Crystal, Space group, Case, Method, Remark, Result
adsorbate-free Y2O3(111) (bixbyite), -, "top Y atom (originally bonded to 5 O) carrying 3 Cl and 2 N2H4 (the surface has 3 H on its O atoms), 1.94 nm² cell", r2SCAN+rVV10, a state may be metastable, Bader charge of the Y atom 2.19 e; total Bader charge of the ligands -2.39 e; outward displacement of the Y atom 0.90 Å; length of the Y atom's shortest bond to the surface 2.19 Å; number of the Y atom's remaining bonds to the surface 3
4H-silicon carbide, P63mc, "substitutional Tc on the Si site, 4H polytype, charge -1, on the Si site with 4 C at 1.89 to 1.90 Å, atom: C with 3 Si at 1.86 Å and 1 Tc at 2.02 Å, 2.0 Å from the defect", PBEsol ΔSCF on r2SCAN geometries, such values missed their lab check, core-level C 1s binding-energy shift (relative to the same site in the perfect crystal) -0.69 eV; core-level C 1s binding-energy shift (relative to the mean over C's sites in the perfect crystal) -0.66 eV
reaction Ir(MeCp)(chd)* → Ir(MeCp)* + chd* on Ir(111) precovered with 5.6 CO per nm², -, "1.61 nm² cell, chd: 1,3-cyclohexadiene", r2SCAN+rVV10//rev-vdW-DF2, the same calculation in rev-vdW-DF2 missed its lab check on clean surfaces' barriers; any barrier to entering the layer is left out; DFT didn't follow the whole path, energy of the transition state relative to the gas-phase reactant -0.58 eV
hydroxyl-covered monoclinic ZrO2(-111) with a bridging OH density of 4.5 × 10¹⁴ cm⁻², -, "surface Zr atom (bonded to 6 O, and to O of the adsorbate; 1.6 Å below the adsorbate-free surface's top heavy atom; one of 2 alike) beside intact adsorbed Si(nPr)(OMe)3, coverage 0.75 per nm²", r2SCAN ΔSCF on r2SCAN+rVV10 geometries, "its lab check passed, but had no case like this; its calibration, in a metal, may not carry over; a bond of the surface opens; less sure for a transition metal in a compound", "core-level Zr 3d5/2 binding energy (from the vacuum level of the adsorbate-free surface, calibrated to one measured line) 186.16 eV"